crystal	space group	case	theory	remark	result	experiment
W15Mo16Fe	F-43m	-	DFT (r2SCAN)	-	formation energy 0.0 eV/atom	-
CuHg2InSe4	Cm	-	DFT (r2SCAN)	-	formation energy -0.4 eV/atom	-
WRu3	P63/mmc	-	DFT (r2SCAN)	-	atomic volume 14 Å^3/atom	-
Bi15InV16O64	I-4m2	-	DFT (PBEsol)	-	atomic volume 14 Å^3/atom	-
(121) Sc2Sn2O7 surface	Pmmn	-	r2SCAN+rVV10	perhaps lowered by a distortion	E_surf 1.2 J/m2	-
1T-chromium diselenide	-	-	r2SCAN+U+rVV10	-	volumetric mass density 5.66 g/cm^3; E_compound − E_competing phases 79 meV per atom; density of states at the Fermi level 0.45 per eV per atom	-
Ge5Si11	P1	Mg_i center	DFT (r2SCAN)	-	change in cell volume induced by one extra magnesium atom 10.3 Å³; change in the cell's net magnetic moment due to a single magnesium interstitial 0.00 μ_B	-
Pd6Pt3Cu	P2_1/m	-	DFT (r2SCAN)	-	compression modulus 203 GPa	-
(131) TiCoB3 surface	Cmcm	slab: large	DFT (r2SCAN)	-	r2SCAN Ead(H2O) -0.85 eV; r2SCAN Ead(NH3) -1.18 eV; ΔEad(H2O) − ΔEad(NH3) from DFT with r²SCAN 0.325 eV	-
Hf6C5N	C2/m	-	DFT (r2SCAN)	-	atomic volume 12 Å^3/atom	-
monoclinic rubidium tantalate	-	-	hybrid DFT (HSE06)	-	calculated bandgap energy 5.2 eV	-
Ca12Bi7InGe12O48	R-3	-	r2SCANh	-	calculated Eg (direct) 4.02 eV; calculated band gap in the presence of spin-orbit coupling 3.54 eV; volumetric mass density 5.72 g/cm^3; E_compound − E_competing phases 37 meV per atom	-
cadmium pyrovanadate (Cd2V2O7)	Fd-3m	-	DFT (r2SCAN)	-	rigidity modulus 98 GPa; Young's modulus E 252 GPa	-
TiB	Cmcm	no spin	r2SCAN+rVV10	-	formation energy -0.9 eV/atom	TiB (Pnma): formation enthalpy = -160.25 kJ/mol (298 K)
BaPd2Bi	Pnma	-	DFT (r2SCAN)	-	net magnetic moment μ 0.0 Bohr magnetons per atom	-
(103) Ti12SnSb3 surface	Pmmm	-	DFT (r2SCAN)	-	E_surf 1.7 J/m2	-